| Compound | Space group | Case | Functional | Remark | Surface energy [J m-2] |
|---|---|---|---|---|---|
| CaCuSn | P4/nmm | (100) slab, 4.4 Å thin film | GGA-PBEsol | - | 0.88 |
| BiFrZn | P6̄m2 | (112̄0) slab, 9.4 Å thin film | optPBE-vdW | doubtful: it includes the strain energy of another functional's geometry | 0.31 |
| Hf₂Ir₂La | I4/mmm | (100) slab, 8.9 Å thin film | r2SCAN+SOC | - | 1.77 |
| Al₆Rh₅Ru | Immm | (001) slab, 12.6 Å thin film | r²SCAN | - | 2.24 |
| AlNb₂Ru₃ | P4/mmm | (110) slab, 4.4 Å thin film | HSE | doubtful: it includes the strain energy of another functional's geometry | 2.34 |
| Mn₃P | Cmcm | (001) slab, 3.4 Å thin film | PET-OMat-S (machine-learned potential) | not the ground state | 2.11 |
| AsCaCu | P6̄2m | (101̄0) slab, 5.8 Å thin film | r²SCAN | - | 1.10 |
| GaIn₂N₅Sc₂ | C2/m | (100) slab, 18.4 Å thin film | BLYP | doubtful: it includes the strain energy of another functional's geometry | 1.93 |